DFT results

amorphous HfO2 with 6.7 OH/nm², reaction O-H* + Hf(OtBu)4 → O-Hf(OtBu)3* + tBuOH (Hf(OtBu)4 = tetrakis(tert-butoxo)hafnium) at a full inhibitor layer of (dimethylamino)trimethylsilane (bound by SiMe3(NMe2) + H* → SiC3H9* + C2H7N; 2.5 per nm²), supercell area of 1.19 nm²
functional: ωB97M-V//r2SCAN+rVV10
remark: not checked against measurements; a surface atom is drawn up, over an unknown barrier; one patch of a glass that a learned potential made
energy change of reaction from isolated reactants to adsorbed products: -0.14 eV
reaction energy from the separated reactants to the separated products: 0.53 eV